ωB97M-V/SMD//B3LYP-D4 predicts that cleavage of the Si–C bond in Si(CH3)3-CH3, a molecular model of low-k organosilicate glass, by aqueous HF (direct mechanism with no adduct intermediate, 3 additional explicit waters, etchant concentration 1 mol/L) (remark: this method missed its lab check; the change with temperature is unreliable) has a ΔG‡ at 80 °C (maximum rise in G from the reactants or any prior minimum) of 169.7 kJ mol⁻¹ and a log₁₀(k_TST/s⁻¹) per bond (80 °C, [etchant] = 1 M) of -12.2.